First-principles data

Ra₂CdAs₂ (space group Ibam), start: r²SCAN
functional: GW (G0W0@r²SCAN)
calculated band gap: 1.4 eV

vanthoffite Na₆Mg(SO₄)₄
functional: r²SCAN+rVV10
calculated least direct gap: 6.28 eV

LiNi₇ (space group Fm3̄m), transition: Curie
functional: PBE force theorem
Curie-Weiss temperature by the force theorem: 358 K
magnon bandwidth by the force theorem: 451 meV
spin-wave stiffness by the force theorem: 671 meV Å²

LuAuAl (space group P6̄m2)
functional: DFT (r2SCAN)
net moment: 0.0 μB per atom